Simulation summary

Q: What does HISS give for a regular Si-Si bond with added H and F near the interface of Si4O5N2 on Si(001) (d_int = 1.0 Å (in Si, from interface #1)) (remark: one site in one model; a metastable level in HSE06; its rebonding leaves an atom further out short of a bond; the defect moves or rebonds away from this site; the same calculation in HSE06 missed its lab check)?
A: The ε(+2/+1) − E_VBM, Si is 0.82 eV.

Q: What does HISS give for interstitial H near the SiO2/Si(111) interface (on the a-SiO2 side, 3.4 Å from interface 1, bonds: 1 O at charge +1, 1 Si at charge -1) (remark: one site in one model; a metastable level in HSE06; includes a wider rearrangement of the stack; its rebonding leaves an atom further out short of a bond; the H stays a proton, with its electrons on the stack's own atoms; the same calculation in HSE06 missed its lab check)?
A: The ε(0/-1) − E_VBM, Si is 1.00 eV.